DFT results

* an N vacancy near the interface of SiO2 on the polar faces of GaN, 3.2 Å into the GaN from interface 2, the N face, (000-1), of GaN against SiO2, at a site bonded to 4 Ga: TASK (remark: one site in one model; a metastable level in HSE06; not converged with the cell's size; the same calculation in HSE06 missed its lab check) Et − Ev (+3/+2), GaN 0.47 eV, Et − Ev (+2/+1), GaN 0.54 eV
* Al2SiO5/GaN(0001) interface with a nearby oxygen vacancy, 2.5 Å into the amorphous Al2SiO5 from interface 2, the N face, (000-1), of GaN against Al2SiO5, at a site bonded to 1 Al + 1 Si: HISS (remark: one site in one model; a nearby site is lower; a lower state of another sort isn't counted; not converged with the cell's size; a lower structure may be missing; the same calculation in HSE06 missed its lab check) Et − Ev (+2/0), GaN 2.61 eV
* H_i near the HfO2/GaN(0001) interface, 0.1 Å into the GaN from interface 2, the N face, (000-1), of GaN against HfO2, bonded to 1 N at charge +1, bonded to 3 Hf at charge -1: TASK (remark: one site in one model; includes a wider rearrangement of the stack; not converged with the cell's size; the same calculation in HSE06 missed its lab check) Et − Ev (+1/-1), GaN 2.28 eV
* F on N's site with added H near the interface of Al2O3 on GaN(0001), 0.4 Å into the GaN from interface 1, the Ga face, (0001), of GaN against Al2O3: hybrid DFT (HSE06) (remark: one site in one model; includes a wider rearrangement of the stack; this method missed its lab check) Et − Ev (+1/-1), GaN 3.05 eV
* N dangling bond backed by two Si in which S replaces the N, close to the interface of Si3N4 and the polar faces of GaN, 2.7 Å into the amorphous Si3N4 from interface 1, the Ga face, (0001), of GaN against Si3N4: TASK (remark: one site in one model; the glass itself may hold the carrier; the same calculation in HSE06 missed its lab check) Et − Ev (+2/0), GaN 0.52 eV
* V_Ga close to the coherent Al0.5Ga0.5N/GaN(0001) heterointerface, Al0.5Ga0.5N strained to GaN, 6.2 Å into the GaN from interface 1, the Ga face, (0001), of GaN against Al0.5Ga0.5N, at a site bonded to 4 N: TASK (remark: one site in one model; one charge is only metastable; the defect moves or rebonds away from this site; a broken-symmetry spin state; the same calculation in HSE06 missed its lab check) Et − Ev (+2/+1), GaN -0.31 eV